Calculations on the gas-phase dissociative electron attachment e⁻ + W(O)Me → WO⁻ + CH3 with ωB97M-V//ωB97X-D3(BJ) (remark: not checked against measurements) yield a thermochemical threshold at 0 K of 1.68 eV. With rev-vdW-DF2//r2SCAN+rVV10, we obtain for MoOCl4 adsorbed on a full inhibitor layer of ethanol (bound by EtOH → C2H5O* + ½ H2; 6.7 per nm²), less one molecule per cell, on bare TiN(100) surface (1.78 nm² surface unit cell) (remark: not checked against measurements) a molecular ΔE_ads (negative for binding) of -2.04 eV. Calculations on an inhibitor layer of butanethiol (bound by BuSH + OH* → C4H9S* + H2O) on amorphous SiO2 with 4.1 OH per nm² (1.45 nm² cell) with HSE06-D3(BJ)//r2SCAN+rVV10 (remark: r2SCAN+rVV10 missed its lab check on layers' densities and losses; one patch of a glass that a learned potential made; the full layer is unfavourable at 200 °C and 100 Pa; the slab has a lower form; this layer may not form) yield a reaction energy per newly adsorbed molecule as the surface density rises from 2.8 to 3.4 molecules/nm² of 0.53 eV and a reaction energy per newly adsorbed molecule as the surface density rises from 3.4 to 4.1 molecules/nm² of 1.00 eV. With r2SCAN+rVV10, we obtain for a t-HfO2 (112) slab in vacuum (P42/nmc, 8 cation layers) (orientation given for a 3.6 × 3.6 × 5.2 Å bulk cell, each surface carrying 5 adsorbed H2O per 36 Å²) (remark: not checked against measurements; the film left that phase as it relaxed, and what it became depends on the search; some molecules are loosely bound and turn easily; sensitive to the arrangement of H; the k-mesh can miss a band edge) an ionization energy averaged over both surfaces of 5.75 eV, an E_vac − E_CBM averaged over both faces of 0.68 eV and a computed bandgap (counting any surface states) of 5.08 eV. With r2SCAN+rVV10, we obtain for the reaction PH2* → PH* + H* (decomposition of an adsorbed fragment; the group's H moves to a surface Si atom that is three or more bonds from its site, and its P atom bonds to a surface Si atom that is bonded to its site) at neighbouring atoms of two dimers in one row (Si-PH2 and Si-H) on otherwise clean Si(001)-2×1 (2.36 nm² cell) (remark: a state with two lone dangling bonds may have a lower, spin-polarized form; the reference surface isn't in its lowest form) a zero-point vibrational energy (ZPVE) correction to the reaction energy of 0.01 eV. Calculations on the formation of cyclo[CH(Si)CHCHCHCH]* and I* from cyclo[CH(SiI)CHCHCHCH]* on the Sc/Si-terminated ScSi(010) slab (bulk axes c < a < b) with harmonic transition-state theory on RPBE//rev-vdW-DF2 (remark: the path may rise further; a lower path, on which other bonds change too, may exist; the barrier may be far too high, as the path may not begin at the reactant's lowest pose; only an estimate, as no saddle converged) yield a log10 kf(200 °C) in s⁻¹ of -2.5, a log10 kf(300 °C) in s⁻¹ of 0.0 and a log10 kf(400 °C) in s⁻¹ of 1.7. Calculations on ZrB2 (space group P6/mmm) (AlB2-type structure, in shear on (0001) along [2-1-10], other stresses relaxed) with r²SCAN yield a linear-elastic shear modulus of 257 GPa. With HSE06, we obtain for interstitial F in a stack of amorphous HfO2 between Ti3AlC(001) electrodes (1.7 Å from the electrode's outer plane at interface 1, 7.2×10¹³ per cm²) (remark: one site in one model; includes a false magnetism of the electrode; far spins add noise; not checked against measurements) an E_form (EF = electrode Fermi level, μ referenced to molecular F2) of -4.33 eV.